Computed values

[rev-vdW-DF2] CH3C on Al/Ru-terminated RuAl(110) (remark: this method missed its lab check): energy of formation from CH4(g) and H2(g) = 0.97 eV
[r2SCAN+rVV10 on r2SCAN geometries] excess Y atom in non-crystalline TiO2, q = +3, E_F = E_g/2 above the VBM, average of the lowest-energy sites of all cells (remark: not checked against measurements; a learned potential made the glass; the glass settled further in some cells): solution energy relative to bulk Y = -9.71 eV, incorporation energy relative to an isolated Y atom = -14.04 eV
[r2SCAN] amorphous In-Ga-Zn oxide (In:Ga:Zn = 1:2:1), O atom (bonded to 1 In, 1 Ga and 2 Zn; 3.95 Å from the defect) at an O vacancy (charge +2; the missing O was bonded to 2 Ga and 2 Zn; nearest metals Ga at 2.1 Å, Zn at 2.2 Å, Zn at 2.5 Å, Ga at 2.6 Å and Ga at 3.4 Å) (remark: such values missed their lab check; a learned potential made the glass): ¹⁷O quadrupolar coupling constant C_Q = 1.69 MHz, EFG asymmetry parameter η = 0.74
[PBEsol on HSE06 geometries] amorphous InGaZnO4 capped with amorphous HfO2, O vacancy with added 2 H (charge +2; 5.1 Å into the amorphous InGaZnO4 from the interface; nearest its centre are H at 1.3 Å, H at 1.4 Å and O at 1.8 Å) in a stack (remark: atoms' shifts narrowly missed their lab check; one small model of the interface; includes a wider rearrangement of the stack; the passivant doesn't stay bonded at the defect): defect-induced chemical shift of the oxygen 1s binding energy (initial state, one atom, lower-valued of 2 environments at 1.8 Å from the defect centre) = 0.95 eV, defect-induced ΔE_B(O 1s) (initial state, one atom 1.8 Å from the defect center, higher of 2 distinct values there) = 1.82 eV, initial-state O 1s BE with the defect minus that without it, for one atom 2.2 Å from the defect center = 0.96 eV, initial-state Ga 2p BE with the defect minus that without it, for one atom 2.3 Å from the defect center = 0.87 eV, initial-state O 1s BE with the defect minus that without it, for one atom 2.4 Å from the defect center = 0.51 eV, initial-state Ga 2p BE with the defect minus that without it, for one atom 2.4 Å from the defect center = 0.31 eV
[transition-state theory on HSE06-D3(BJ)//r2SCAN+rVV10] SiO2(101) surface (α-cristobalite) bearing 4.9 OH/nm² as single silanols, reaction O-VO(OiPr)2* + H2O → O-VO(OH)(OiPr)* + iPrOH (co-reactant's ligand exchange; following O-H* + VO(OiPr)3 → O-VO(OiPr)2* + iPrOH; the grafted V is bonded to one O of the surface), 1.63 nm² surface cell (remark: r2SCAN+rVV10 missed its lab check on barriers; the products lie above the transition state; the reference surface relaxed to a lower form): log10 of the reaction rate per free site in s⁻¹ from the gas at 1 Torr and 100 °C = -0.8, log10 of the reaction rate per free site in s⁻¹ from the gas at 1 Torr and 200 °C = -0.5, log10 of the reaction rate per free site in s⁻¹ from the gas at 1 Torr and 300 °C = -0.3, log10 of the reaction rate per free site in s⁻¹ from the gas at 1 Torr and 400 °C = -0.2, log10[k(100 °C)/s⁻¹], starting from the adsorbed state = 1.7, log10[k(200 °C)/s⁻¹], starting from the adsorbed state = 3.7
[optB88-vdW//rev-vdW-DF2] N2O* dissociation to N2* and O* on Ir(111) with 1.9 preadsorbed methylcyclopentadienyl groups per nm², surface cell area 1.61 nm² (remark: not checked against measurements): reaction energy with each species adsorbed separately = -2.06 eV
[r2SCAN on r2SCAN+rVV10 geometries] slab model of the tetragonal Hf0.5Zr0.5O2 (101) surface (P42/nmc, free-standing, 3 cation layers), top and bottom each with 4 replacement(s) of one O by 2 F per 45 Å² cell, alternating atomic layers of Hf and Zr, (hkl) in the 3.6 × 3.6 × 5.2 Å setting (remark: not checked against measurements; it may have no barrier to the lower form; only metastable): surface energy per unit area (mean of both faces, relative to the crystal and free HF and H2O at 0 K) = -0.83 J/m^2, E_form referenced to monoclinic P21/c bulk and free molecular HF and H2O at 0 K = -273.1 meV per cation, magnitude of the vacuum-level step across the film = 0.05 eV
[r2SCAN+rVV10] clean (001)-oriented monoclinic HfO2 surface, C atom (bonded to 3 H and Ga, and to Hf of the surface) of intact adsorbed GaMe3, surface concentration Γ = 0.95 nm⁻² (remark: the surface is metastable, as it has a lower form): shortest C–H bond length = 1.09 Å, max. C-H bond distance = 1.11 Å, C-Ga bond distance = 2.12 Å, C(adsorbate)-Hf(surface) bond distance = 2.50 Å, height h above the top non-H atom of the adsorbate-free slab = 1.3 Å
[TASK on r2SCAN geometries] InAlP2, P-4m2 phase, with 1.56% of P replaced by Si (3.4 × 10^20 cm^-3), atomically ordered alloy, neutral dopants on a regular lattice, r2SCAN cell of the dopant-free crystal, SOC off (remark: not checked against measurements): total moment μ_tot per dopant = 0.99 μ_B, magnetic moment of the silicon atom = 0.15 μ_B, spin moment on the atoms adjacent to Si = 0.10 μ_B
[r2SCAN+rVV10] Pca2_1 Hf0.5Zr0.5O2(111) ferroelectric capacitor with Pt(111) electrodes under short-circuit boundary conditions, 6 cation planes thick, ordered alloy, fcc Pt strained to fit the film, abrupt single-domain model, polarization counted from cubic fluorite, with 1/2 O added for each outermost cation at its top interface, polarized toward the top interface, at the interface that the polarization points away from (remark: not checked against measurements; an electrode reconstructed; the film became distorted at an interface): d(outermost film cations–first electrode plane) = 3.04 Å, buckling of the first electrode layer = 0.18 Å, net Bader charge on the half of the electrode adjacent to the interface = 0.76 e/nm², average Bader charge per O atom in the film's outermost O layer = -1.20 e, furthest extent of the film's oxygen beyond its last cation layer towards the electrode = 1.12 Å
[rev-vdW-DF2] SiH4 adsorbed on Si-terminated tetragonal MoSi2(112) precovered with 1.8 C6H6 per nm², 1.65 nm² cell: net Bader charge of the adsorbate = -0.02 e, ΔΦ (after minus before adsorption) = 0.01 eV, highest-frequency harmonic mode of the adsorbate = 2166 cm-1
[HSE06] 4H-SiC, vanadium substitutional on silicon complexed with a chlorine substitutional on carbon, 4H polytype, charge +1, spin 3/2, on the quasi-cubic site of C and the quasi-cubic site of Si, about Cs symmetry, nucleus: V with 4 C at 1.98 to 2.43 Å and 1 Cl at 2.35 Å, part of the defect and with the most spin (remark: transition-metal guests' couplings missed their lab check; the orbital term is left out, and may be large): principal ⁵¹V hyperfine coupling constant of smallest magnitude = -13.1 MHz, A(⁵¹V) principal value (second largest in magnitude) = -97.2 MHz, principal ⁵¹V hyperfine coupling constant of largest magnitude = -98.0 MHz, core-polarization contribution to the isotropic ⁵¹V hyperfine coupling constant = -149 MHz